First-principles data

* Ta3Si3C4Ge2 in P3m1, at 20 GPa: GGA-PBEsol near-Fermi-level density of states (DOS, window half-width ≈ 0.4 eV) 0.370 states/eV per atom